Calculated properties

compound & space group & case & theory & remark & result \\
\hline
FeMn$_3$B$_3$C & Pm & - & PBEsol+DMFT & - & largest screened d-shell local moment in the paramagnetic phase 1.541 μB; max. d-shell μ$_{inst}$ 2.420 μB; quasiparticle mass renormalisation 2.819 \\
Fe6Ga2B & P31m & Ge substituting for Ga, 1 in 6 & PBEsol+DMFT & - & largest screened d-shell local moment in the paramagnetic phase 1.838 μB; max. d-shell μ$_{inst}$ 2.335 μB \\
PtRhSi & F-43m & Zn-on-Pt substitution, 1 in every 8 substituted & PBEsol+DMFT & - & largest screened d-shell local moment in the paramagnetic phase 0.039 μB; max. d-shell μ$_{inst}$ 1.166 μB \\
GaCo$_6$Fe$_5$ & Immm & (001)-oriented surface, 6.0 Å thick film & PBEsol+DMFT & - & largest screened d-shell local moment in the paramagnetic phase 2.597 μB; max. d-shell μ$_{inst}$ 2.793 μB \\
Ni$_2$LaPN & Cmcm & - & PBEsol+DMFT & - & largest screened d-shell local moment in the paramagnetic phase 0.109 μB; max. d-shell μ$_{inst}$ 1.061 μB; quasiparticle mass renormalisation 1.371 \\
TiMo2TaS8 & P-6m2 & - & PBEsol+DMFT & - & largest screened d-shell local moment in the paramagnetic phase 0.014 μB; max. d-shell μ$_{inst}$ 1.741 μB \\
HfFe4Al & F-43m & - & PBEsol+DMFT & - & largest screened d-shell local moment in the paramagnetic phase 1.082 μB; max. d-shell μ$_{inst}$ 2.043 μB \\
TaCo2Al & Fm-3m & Sr substituting for Ta, 1 in 8 & PBEsol+DMFT & - & largest screened d-shell local moment in the paramagnetic phase 0.539 μB; max. d-shell μ$_{inst}$ 1.469 μB \\
FeCuO & P4/nmm & - & PBEsol+DMFT & not the ground state & largest screened d-shell local moment in the paramagnetic phase 3.753 μB; max. d-shell μ$_{inst}$ 3.792 μB \\
Zn$_2$NiO$_4$ & Imma & - & PBEsol+DMFT & - & largest screened d-shell local moment in the paramagnetic phase 0.289 μB; max. d-shell μ$_{inst}$ 1.228 μB \\
CdCrO$_6$I & P312 & neutral O vacancy defect, 27-atom supercell & PBEsol+DMFT & not the ground state & largest screened d-shell local moment in the paramagnetic phase 2.899 μB; max. d-shell μ$_{inst}$ 3.058 μB \\
FeCo3Ni8 & P-31m & - & PBEsol+DMFT & - & largest screened d-shell local moment in the paramagnetic phase 2.523 μB; max. d-shell μ$_{inst}$ 2.756 μB \\